Simulation summary

PBE+D3(BJ) gives the N(S) defect in cinnabar (HgS) (space group P3_221) (1 in every 12 substituted) an a of 4.156 Å, a c of 9.452 Å, an average distance from the impurity site to the 2 nearest atoms of 2.112 Å and a relative variation of the volume per atom of -1.202 %. DFT (PBEsol) predicts that a Li4NiPdAs4(100) slab (space group C2/m) (12.6 Å thick layer) has an E_vac − EF of 3.4 eV. DFT (PBE) predicts that an isolated sheet of Y8Cl7F has an E_form of -1.6 eV per atom. DFT (PBE) gives Pb3ZrTi2O9 (space group Cmm2) a calculated largest energy gap near the Fermi level of 2.219 eV and a calculated E_LUMO − E_HOMO of 2.219 eV. vdW-DF gives S substituting for Br in PbFBr (space group P4/nmm) (1 in 8) (remark: doubtful: it includes the strain energy of another functional's geometry) an energy of substitution of 2.4 eV. PET-MAD-S 1.6 (machine-learned potential) gives a neutral Te-on-Cd antisite in zinc-blende CdTe (space group F-43m) (32-atom cell, Te-rich) a defect formation energy of 1.4 eV. SevenNet-0 (machine-learned potential) gives the (110) surface of antifluorite Mg2Sn (space group Fm-3m) (7.1 Å film) a surface formation energy of 0.6 J/m^2. DFT (PBE) gives Nb3As (space group Pm-3n) (remark: doubtful: it includes the strain energy of another functional's geometry) an E_form of -0.4 eV per atom.